DFT results

crystal; symmetry; case; experimental value; functional; result
orthorhombic copper antimony diselenide; Cmc21, #36; (150) surface plane; -; r2SCAN; surface energy per unit area 0.20 J/m^2
pyrite-type cobalt ditelluride; -; -; CoTe2 (marcasite, Pnnm): cohesive energy 3.1 eV per atom (atomization enthalpy at 298 K, emf cell); the RPA on formation and cohesion (on r2SCAN's orbitals); RPA cohesive energy 3.06 eV per atom
trigonal PdScAlTe5; P3m1, #156; -; -; r2SCAN+rVV10; V/N 28.6 Å³ per atom
monoclinic ZnNiZrO5; Cc, #9; -; -; r2SCAN+U; "crystal density 5.92 g/cc; ΔE vs. competing phases 154 meV/atom"